Simulation summary

With a mean-field microkinetic model on RPBE//rev-vdW-DF2 (worse than guessing on published processes), we obtain for thermal ALD of Rh on Rh(111) from Rh(EtCp)(CO)2, then chd (doses: 10 Pa for 2 s then 100 Pa for 10 s, with 5 s purges, chd: 1,3-cyclohexadiene) (remark: this model missed its lab check; the model has no sink for the precursor's carbon, so any that stays limits growth; unlimited, CVD-like growth from an endless supply of gas, with solid C favoured; not yet steady) a net Rh atom uptake per ALD cycle at 100 °C of 2.8 atoms/nm², a net Rh atom uptake per ALD cycle at 200 °C of 10 atoms/nm² and a net Rh atom uptake per ALD cycle at 300 °C of 25 atoms/nm².